{"compound": "Ba₄As₂Cl", "space_group": "R-3m, #166", "method": "r²SCAN+rVV10", "electrons per atom (filled shells, Ba 5p)": 6.0, "band centre from the Fermi level (filled shells, Ba 5p) [eV]": -14.26, "electrons per atom (filled shells, As 4s)": 1.8, "band centre from the Fermi level (filled shells, As 4s) [eV]": -9.66, "electrons per atom (filled shells, As 4p)": 5.0, "band centre from the Fermi level (filled shells, As 4p) [eV]": -1.74}
{"compound": "intermetallic Co₂ZrIn", "space_group": "Fm-3m, #225", "method": "r2SCAN meta-GGA", "electrons per atom (filled shells, Co 3d)": 7.8, "band centre from the Fermi level (filled shells, Co 3d) [eV]": -2.21, "electrons per atom (filled shells, Zr 4d)": 3.3, "band centre from the Fermi level (filled shells, Zr 4d) [eV]": -2.48, "electrons per atom (filled shells, In 5s)": 1.2, "band centre from the Fermi level (filled shells, In 5s) [eV]": -6.85}
{"compound": "SrEuTiO4", "space_group": "I4mm", "method": "r2SCAN meta-GGA", "electrons per atom (filled shells, O 2p)": 5.0, "band centre from the valence band top (filled shells, O 2p) [eV]": -4.76}
{"compound": "NiTi(PO₄)₂", "space_group": "R3, #146", "method": "r²SCAN+U", "electrons per atom (filled shells, O 2p)": 5.0, "band centre from the valence band top (filled shells, O 2p) [eV]": -3.44}
{"compound": "Sr₃PdAl₃Si₂ (strontium palladium aluminum silicide)", "space_group": "P-62m, #189", "method": "r2SCAN meta-GGA", "electrons per atom (filled shells, Pd 4d)": 9.4, "band centre from the Fermi level (filled shells, Pd 4d) [eV]": -3.11, "electrons per atom (filled shells, Al 3p)": 2.4, "band centre from the Fermi level (filled shells, Al 3p) [eV]": -2.59, "electrons per atom (filled shells, Si 3p)": 3.5, "band centre from the Fermi level (filled shells, Si 3p) [eV]": -1.75}
{"compound": "intermetallic BaCuGa₆", "space_group": "P4/mmm, #123", "method": "r2SCAN meta-GGA", "electrons per atom (filled shells, Ba 5p)": 5.9, "band centre from the Fermi level (filled shells, Ba 5p) [eV]": -13.50, "electrons per atom (filled shells, Cu 3d)": 9.7, "band centre from the Fermi level (filled shells, Cu 3d) [eV]": -3.56, "electrons per atom (filled shells, Ga 4s)": 1.1, "band centre from the Fermi level (filled shells, Ga 4s) [eV]": -6.46}
{"compound": "NaGaSi₂O₆", "space_group": "C2/c, #15", "method": "r2SCAN meta-GGA", "electrons per atom (filled shells, Ga 4s)": 0.5, "band centre from the valence band top (filled shells, Ga 4s) [eV]": -6.15, "electrons per atom (filled shells, Ga 4p)": 0.8, "band centre from the valence band top (filled shells, Ga 4p) [eV]": -3.95, "electrons per atom (filled shells, Si 3p)": 0.9, "band centre from the valence band top (filled shells, Si 3p) [eV]": -4.37}
{"compound": "SrLaRh2In4", "space_group": "Amm2", "method": "r2SCAN meta-GGA", "electrons per atom (filled shells, La 5d)": 2.1, "band centre from the Fermi level (filled shells, La 5d) [eV]": -2.59, "electrons per atom (filled shells, La 4f)": 0.2, "band centre from the Fermi level (filled shells, La 4f) [eV]": -1.69, "electrons per atom (filled shells, Rh 4d)": 8.5, "band centre from the Fermi level (filled shells, Rh 4d) [eV]": -2.20}